Compound, Case, Method, Remark, Result
an adlayer of CO on Ru(10-11), 0.93 nm² cell, optB88-vdW//rev-vdW-DF2, -, "adsorption energy per adsorbate averaged over the adlayer, 1.1 per square nanometre, negative if bound -2.07 eV; adsorption energy per adsorbate averaged over the adlayer, 4.3 per square nanometre, negative if bound -2.01 eV; adsorption energy per adsorbate averaged over the adlayer, 7.6 per square nanometre, negative if bound -1.99 eV; adsorption energy per adsorbate averaged over the adlayer, 9.7 per square nanometre, negative if bound -1.97 eV; adsorption energy per adsorbate averaged over the adlayer, 11.9 per square nanometre, negative if bound -1.83 eV; adsorption energy per adsorbate averaged over the adlayer, 15.1 per square nanometre, negative if bound -1.55 eV"
an adlayer of CH3 on Rh(111), 1.01 nm² cell, r2SCAN+rVV10//rev-vdW-DF2, the slab's lower magnetic state isn't used, "adsorption energy per adsorbate averaged over the adlayer, 1.0 per square nanometre, negative if bound -2.13 eV; adsorption energy per adsorbate averaged over the adlayer, 3.0 per square nanometre, negative if bound -2.09 eV; adsorption energy per adsorbate averaged over the adlayer, 6.0 per square nanometre, negative if bound -2.02 eV; adsorption energy per adsorbate averaged over the adlayer, 7.0 per square nanometre, negative if bound -2.01 eV; adsorption energy per adsorbate averaged over the adlayer, 7.9 per square nanometre, negative if bound -1.99 eV; adsorption energy per adsorbate averaged over the adlayer, 8.9 per square nanometre, negative if bound -1.89 eV"
an adlayer of AlCl on Ir(111), 1.03 nm² cell, optB88-vdW//rev-vdW-DF2, not checked against measurements; at best metastable in rev-vdW-DF2, "adsorption energy per adsorbate averaged over the adlayer, 12.6 per square nanometre, negative if bound -2.67 eV"
C6H6-covered Mo/Si-terminated tetragonal MoSi2(110), 1.61 nm² cell, r2SCAN+rVV10//rev-vdW-DF2, not checked against measurements, "adsorption energy per adsorbate averaged over the adlayer, 0.6 per square nanometre, negative if bound -0.82 eV; adsorption energy per adsorbate averaged over the adlayer, 1.2 per square nanometre, negative if bound -0.81 eV; adsorption energy per adsorbate averaged over the adlayer, 1.9 per square nanometre, negative if bound -0.80 eV; adsorption energy per adsorbate averaged over the adlayer, 2.5 per square nanometre, negative if bound -0.74 eV; adsorption energy per adsorbate averaged over the adlayer, 3.1 per square nanometre, negative if bound -0.72 eV; adsorption energy per adsorbate averaged over the adlayer, 3.7 per square nanometre, negative if bound -0.68 eV"